| crystal | space group | system | theory | remark | result |
|---|---|---|---|---|---|
| the gas-phase reaction MoO2Br → MoO2 + Br | - | - | RPBE//PBE0-D3(BJ) | not checked against measurements | reaction enthalpy at 298 K 361.8 kJ/mol |
| Ta at the coincidence interface of Cu(111) with Si-terminated 3C-SiC(111) | - | one solute atom per 0.72 nm², matched at 13:9 surface cells, rotated by 13.9°, SiC strained by -1.4% and -1.4% | r²SCAN | not checked against measurements; an idealized interface, with no sites tried inside the SiC; the conductor would break within itself first; includes a transfer of charge that parted faces wouldn't have | free-surface segregation energy from a substitutional site in bulk Cu (negative if bound) (solute on the SiC fracture surface) 0.29 eV |
| aqueous cleavage of the Si-O bond of Si(OCH3)2(CH2OC(O)(C(CH3)(=CH2)))-OCH3 by OH⁻ | - | 3 additional explicit water molecules, 1 M etchant, associative mechanism | PBE0-D3(BJ)/SMD//B3LYP-D4 | this method missed its lab check | Gibbs energy of the reactant complex relative to the separated reactants (25 °C) 31.2 kJ/mol; Gibbs energy of the first transition state relative to the separated reactants (Si-O forms, 25 °C) 61.0 kJ/mol; Gibbs energy of the intermediate relative to the separated reactants (adduct, 25 °C) 16.6 kJ/mol; Gibbs energy of the second transition state relative to the separated reactants (Si-O breaks and 2 H transfers, 25 °C) 40.8 kJ/mol; Gibbs energy of the product complex relative to the separated reactants (25 °C) -22.6 kJ/mol |
| clean (112̄0) surface of GaN | - | reaction Mg(C5H5)2(g) → MgC5H5* + C5H5* (dissociative adsorption; MgC5H5 goes to the Ga atom and C5H5 to the N atom) at two top atoms that surface each other across a trough (bare Ga and bare N), in-plane supercell area 1.14 nm² | r2SCAN+rVV10 | one fragment hasn't reached its own site | length of the new Mg-Ga bond in the product 2.99 Å; length of the new C-N bond in the product 1.51 Å |
| amorphous 1:1:2 indium-gallium-zinc oxide | - | Ga atom (neighbours O at 1.83, 1.84 and 1.85 Å; H at 1.62 Å; nearest metal Ga at 3.08 Å; 1.62 Å from the defect) at an O vacancy holding one H (charge -1; as H on metal; the missing O was bonded to 2 Ga and 1 Zn; nearest metals In at 1.8 Å, Zn at 2.1 Å, Ga at 2.7 Å, In at 3.0 Å and Ga at 3.1 Å) | r²SCAN | not checked against measurements; a learned potential made the glass; it may ionize in a larger cell; metals trap two of the electrons, and in HSE06 such forms are almost never as stable as charge +1; without the cell's charged background, about 0.2 eV higher per unit of positive charge; with the core hole its sign may differ | initial-state Ga 1s binding-energy shift (relative to its element's mean in the defect-free film) 0.00 eV; initial-state Ga 1s binding-energy shift (relative to the same atom without the defect) 0.36 eV |
| amorphous 1:4:1 indium-gallium-zinc oxide | - | Ga atom (neighbours O at 1.86, 1.88 and 1.89 Å; nearest metal Zn at 2.90 Å; 4.66 Å from the defect) with the most spin in its sphere at an O vacancy holding one H (charge 0; as H on metal; the missing O was bonded to 1 In and 3 Ga; nearest metals Ga at 1.8 Å, Ga at 2.0 Å, Ga at 2.4 Å, In at 2.5 Å and Ga at 3.3 Å) | r²SCAN | a learned potential made the glass; this form is never the stable one in HSE06 | net s spin on the atom (in its PAW sphere) 0.123 electrons; net p spin on the atom (in its PAW sphere) 0.115 electrons; net d spin on the atom (in its PAW sphere) 0.006 electrons |
| hexagonal ZrIr₃B₄ (zirconium iridium boride) | P6₃/m | at the r2SCAN equilibrium geometry | r2SCAN + Boltzmann transport with a constant relaxation time | this method missed its lab check on Hall coefficients for a constant mean free path; so anisotropic that a polycrystal's value can lie far from the mean | ordinary weak-field Hall coefficient at 295 K (negative if electron-like) (field along a) -3.37 ×10⁻¹⁰ m³/C; ordinary weak-field Hall coefficient at 295 K (negative if electron-like) (field along c) 3.31 ×10⁻¹⁰ m³/C; ordinary weak-field Hall coefficient at 295 K (negative if electron-like) (averaged over directions) -1.14 ×10⁻¹⁰ m³/C |
| decomposition of chemisorbed or physisorbed AlHI to surface-bound AlI and H on Al/Co-terminated CoAl(110) | - | - | r2SCAN+rVV10//rev-vdW-DF2 | this method puts whole depositions too far uphill; the slab's lower magnetic state isn't used | reaction energy (each species adsorbed separately) -0.14 eV |